First-principles data

We ran LDA on trigonal Mo2S2SeTe in P3m1, No. 156 and found that its theoretical widest DOS gap near the Fermi level E_F is 0.378 eV and its theoretical highest occupied to lowest unoccupied eigenvalue gap is 0.378 eV.
When the (100) surface of YMoN3 in Ama2 (7.4 Å film) is calculated with r²SCAN, the ionisation energy is 4.7 eV.
When Mg-site Cu (5-fold site) in tetragonal magnesium boron nitride (Mg3BN3) in P4/mmm, No. 123 (1 in 24) is calculated with r²SCAN, the highest spin moment of any atom is 0.184 Bohr magnetons.
When a neutral missing Ta atom (site 6 of 7) in trigonal ordered Ta1.75Nb0.25N in P3m1, No. 156 (48-atom cell, from the pure elements) is calculated with GGA-PBEsol, the formation energy E_f is 2.8 eV.
When rhombohedral Ti3Ag3S8 in R-3m, No. 166 is calculated with PET-MAD-S 1.6 (machine-learned potential), the elastic stiffness constant C44 is 5.62 GPa, the maximum zone-centre phonon frequency ω_max of the modelled cell is 359.5 cm^-1 and the polycrystalline Poisson's ratio ν (Hill average) is 0.421.
We ran SG4 on orthorhombic ordered ZrIn0.5Al0.5 in Pmmm, No. 47 and found that its atomic volume is 20 Å³ per atom.
We ran GGA-PBEsol on the tetragonal Ag2CuSnSe4 (100) surface in I-42m, No. 121 (5.7 Å film) and found that its surface formation energy is 0.6 J m⁻².
When a nanosheet of monoclinic MgMoF6 in C2/m, No. 12 (1 layer) is calculated with r2SCAN+D3(BJ)-ATM, the EA is 6.0 eV.
When tetragonal TiWCr2N2 in P4mm, No. 99 is calculated with PET-OMat-S (machine-learned potential), the atomic volume is 11 Å³ per atom.
When orthorhombic Mg2CdHgZn4Te8 in Amm2, No. 38 is calculated with HSE06, the average distance from Hg to its 4 nearest neighbors is 2.830 Å.
We ran r2SCANh on triclinic Cu4CoSnSiS7 in P1, No. 1 (remark: not the ground state) and found that its highest spin moment of any atom is 2.445 Bohr magnetons.
When the hexagonal Hf4SbAsP2 (11-20) surface in P-6m2, No. 187 (5.6 Å film) is calculated with PET-OMAD-S (machine-learned potential), the surface formation energy is 1.8 J m⁻².
We ran AM05 on rhombohedral Ti2V2C3N in R-3m, No. 166 and found that its N(E) within ~0.4 eV of E_F is 0.446 states/eV per atom.
When a neutral Ru vacancy (8-fold site) in Ru3Ir2Cu2Al3 in P-1 (30-atom cell, from the pure elements) is calculated with r2SCAN+D3(BJ) (remark: doubtful: it includes the strain energy of another functional's geometry), the formation energy E_f is 1.2 eV.
We ran SevenNet-0+D3(BJ) (machine-learned potential) on a neutral missing Li atom in orthorhombic LiTiNO in Pmmn, No. 59 (32-atom cell, from the pure elements) and found that its formation energy E_f is 2.9 eV.
We ran HSE06 on the (11-20) surface of IrCo2NiGa4 in R-3m (8.2 Å film) (remark: doubtful: it includes the strain energy of another functional's geometry) and found that its surface formation energy is 1.3 J m⁻².
When triclinic Cu8Zn2GaGe in P-1, No. 2 is calculated with optPBE-vdW, the N(E) within ~0.4 eV of E_F is 0.265 states/eV per atom.
When Se-site N in rock salt scandium monoselenide in Fm-3m, No. 225 (1 in 16) is calculated with GGA-PBEsol, the N(E) within ~0.4 eV of E_F is 0.582 states/eV per atom.
We ran GGA-PBEsol on the hexagonal Sc3Ru2PdIn3 (10-10) surface in P-62m, No. 189 (6.6 Å film) and found that its N(E) within ~0.2 eV of E_F is 0.775 states/eV per atom.
We ran MACE-MPA-0 (machine-learned potential) on a neutral missing Ni atom (5-fold site) in tetragonal MgLa2Ni3Sb4 in P-4m2, No. 115 (30-atom cell, from the pure elements) and found that its formation energy E_f is 0.4 eV.
When Zn-site Al (next to 4 Ta and 8 Zn) in tetragonal TaZn3 in P4/mmm, No. 123 (1 in 24) is calculated with BEEF-vdW, the N(E) within ~0.4 eV of E_F is 0.298 states/eV per atom.
We ran SevenNet-l3i5 (machine-learned potential) on Zr-site Hf in tetragonal ordered Zr0.25Ti0.75Au in P4mm, No. 99 (1 in 4) and found that its substitution energy E_sub is 0.0 eV.
We ran GGA-PBEsol on CoPt5 in P-62m and found that its atomic volume is 15 Å³ per atom.
We ran GGA-PBEsol on Co-site Re in delafossite PdCoO2 (1 in 7) and found that its N(E) within ~0.4 eV of E_F is 0.420 states/eV per atom, its spin polarisation in the vicinity of the Fermi level is 3.56 %, its total spin moment m_s of the cell is 2.185 Bohr magnetons and its highest spin moment of any atom is 1.178 Bohr magnetons.
We ran r²SCAN on the neutral W self-interstitial in monoclinic W4MoS7Se3 in Cm, No. 8 (30-atom cell, from the pure elements) (remark: doubtful: it includes the strain energy of another functional's geometry) and found that its formation energy E_f is 4.4 eV.
When Si-site Ge (site 2 of 2) in tetragonal CaZrIr4Si4 in P4/mmm, No. 123 (1 in 16) is calculated with GGA-PBEsol, the substitution energy E_sub is 0.7 eV.
When Sc-site Lu in a sheet of scandium oxybromide (ScOBr) (1 in 8) is calculated with HSE06, the substitution energy E_sub is 0.0 eV.
When hexagonal TaAg2 in P6/mmm, No. 191 is calculated with HSE06, the theoretical bandgap energy is 0.0 eV.
We ran GGA-PBEsol on O-site Br in monoclinic Sn2OF5 in C2/m, No. 12 (1 in 4) and found that its substitution energy E_sub is 3.9 eV.
When monoclinic Sr4MgZnAs4 in Cm, No. 8 is calculated with MACE-MPA-0+D3(BJ) (machine-learned potential), the compression modulus is 46 GPa.
When the monoclinic GaAl4PAs4 (010) surface in Cm, No. 8 (6.0 Å film) is calculated with r²SCAN, the ionisation energy is 5.6 eV.
When tetragonal Sc2CoIn in P4/mmm, No. 123 is calculated with vdW-DF2, the N(E) within ~0.2 eV of E_F is 0.499 states/eV per atom, the average Fermi velocity is 3.788 10⁵ m/s, the spin polarisation in the vicinity of the Fermi level is 5.91 % and the highest spin moment of any atom is 0.921 Bohr magnetons.